With r2SCAN+D3(BJ)-ATM, we obtain for tetragonal CsRb2TlCl4 (cesium rubidium thallium chloride) (I4/mmm) (remark: doubtful: the cell and its end members may not have kept one structure) a ΔE_mix vs. I4/mmm Rb3TlCl4 and I4/mmm Cs3TlCl4 of 5.590 meV atom⁻¹.